First-principles data

[CAM-B3LYP] TiLiP2O7 [No. 4]: calculated HOMO-LUMO gap = 6.840 eV, maximum local spin moment = 0.775 μ_B